Calculated properties

HSE gives the (0 1 0) facet of SnSr₂O₂S₂ (C2/m) (3.8 Å film) a calculated energy band gap of 4.14 eV.
HSE predicts that the (0 0 1) facet of Sc₂Y₃ (C2/c) (12.4 Å film) has a calculated energy band gap of 0.00 eV.
HSE predicts that Ga₃AgPd₄La₂ (P4̄m2) has a calculated energy band gap of 0.00 eV.
HSE predicts that a (100)-oriented slab of NiRb₃O₂ (about 9 Å thick) (remark: doubtful) has a calculated energy band gap of 0.89 eV.
HSE predicts that the (112̄0) facet of PdTiGe (P6₃mc) (8.4 Å film) has a calculated energy band gap of 0.00 eV.
HSE predicts that the (112̄0) facet of GaMg (P6̄m2) (9.5 Å film) has a calculated energy band gap of 0.00 eV.
HSE predicts that the (112̄0) facet of HgCdSeTe (R3m) (6.7 Å film) has a calculated energy band gap of 1.67 eV.
r2SCAN+SOC predicts that In₃Rh₂La₃ (P6̄2m) has a calculated energy band gap of 0.00 eV.
HSE predicts that the (0001) facet of KRb₂As (P6₃/mmc) (10.7 Å film) has a calculated energy band gap of 0.55 eV.
sX-LDA gives TaScO₄ (Pmn2₁) a calculated energy band gap of 5.49 eV.
HSE gives the (112̄0) facet of SnMnTl₂Cl₆ (R3̄) (14.8 Å film) (remark: not the ground state) a calculated energy band gap of 3.50 eV.
HSE12s predicts that InAuSr (Pnma) has a calculated energy band gap of 0.00 eV.
GGA-PBEsol predicts that the (1 0 1) facet of Ga₄V₂Ca (I4/mmm) (4.0 Å film) has a calculated energy band gap of 0.00 eV.
GGA-PBEsol predicts that the (100) surface of D022 VPd3 (I4/mmm) (5.7 Å film) (remark: not the ground state) has a calculated energy band gap of 0.00 eV.
HISS predicts that the (1 1 0) facet of V₂CuO₆ (P1̄) (6.4 Å film) has a calculated energy band gap of 4.50 eV.
AM05 predicts that the (1 1 0) facet of CoRuSc₂ (Fm3̄m) (11.0 Å film) has a calculated energy band gap of 0.00 eV.